[r2SCAN+rVV10] H–Si(100)(2×1) with one Si–H bond per dimer atom, gain peak (mostly the wag of CH2 bonded to two C) in the infrared difference spectrum (after less before, reacting groups only, field normal to the surface, 20 cm-1 line width) of the step Si-H* + Si(nPr)(OMe)3 → Si-Si(nPr)(OMe)2* + MeOH, slab model with a cell area of 1.2 nm² (remark: the product may have lower forms): harmonic wavenumber = 1353 cm^-1
[rev-vdW-DF2] amorphous SiO2 with 4.1 OH/nm², band of the skeletal bend at Si bonded to C and three O (the lower in wavenumber of 2 such; 2 modes per cell) at the reacting site after the step O-H* + SiPh(OMe)3 → O-SiPh(OMe)2* + MeOH, slab model with a cell area of 1.5 nm² (remark: such values missed their lab check in r2SCAN+rVV10; one small patch, and a learned potential made the glass; the product may have lower forms; less sure, as it couples to atoms that were held): intensity-weighted average harmonic wavenumber = 476 cm^-1
[r2SCAN+rVV10] β-Si3N4(0001) with 6.0 NH2 and 6.0 NH per nm², band of the bend of NH bonded to two Si (the lower in wavenumber of 2 such; 2 modes per cell) at the reacting site before the step N-H* + MoF6 → N-MoF5* + HF, 1.5 nm² cell (remark: such values missed their lab check in r2SCAN+rVV10): intensity-weighted average harmonic wavenumber = 777 cm^-1
[HSE06 at r2SCAN's lattice] monoclinic HfO2 (P21/c), C on O's site next to Sc on Hf's site, charge +3, at a 3-fold site of O, C1 symmetry, local vibrational mode: the 3rd highest of 3 (remark: its lab check passed, but had no case like this; may lie within the host's longitudinal optical band): harmonic wavenumber = 853 cm^-1